First-principles data

ωB97X-D3(BJ) run on gaseous Cu(acac)(PF3), name: (acetylacetonato)(trifluorophosphine)copper finished: energy of zero-point vibrations = 3.372 eV
r2SCAN run on clean Si(100)-p(2×2) with buckled dimers, one impact of a neutral 15 eV Ar atom, incident along the normal, aimed at a point 0.1 Å from the middle of the widest gap between the top atoms, on a line that passes 2.00 Å from Si 1.4 Å below the top and 0.10 Å from Si 2.7 Å below the top, slab at 0 K, at the moment of the greatest force on the projectile (remark: not checked against measurements; one trajectory, not a mean) finished: potential energy with respect to the substrate at rest and the projectile at infinite separation = 9.28 eV